Simulation summary

Within r²SCAN, Zn5Au3Sr2 in P-4m2 is found to have a bare conduction-electron plasma energy Ep of 5.15 eV, a smallest principal Drude plasma energy ħω_p of 3.56 eV, a position of the lowest plasmon resonance of 9.22 eV, a plasmonic quality factor −ε1/ε2 at 633 nm of 0.81, a percentage of solar radiation absorbed by an opaque slab of 28 % and a visible light transmittance of a 10 nm film of 31 %. Pu3CuS6 in Cmc21 was studied in HSE06, where its theoretical Eg equals 0.6 eV. Within r²SCAN+rVV10, KNa2TlCl6 in R3 is found to have a theoretical Eg of 2.9 eV. Within r²SCAN, Tl3Mg5Rb2 in I4/mmm is found to have an ωp of 3.74 eV, a r.m.s. Fermi speed of 5.70 ×10⁵ m/s, a λ × ρ0 of 21.7 ×10⁻¹⁶ Ω m², a lowest plasma frequency ωp of 1.82 eV, a ħω_p (max) of 4.40 eV and a best-axis ρλ of 16.3 ×10⁻¹⁶ Ω m².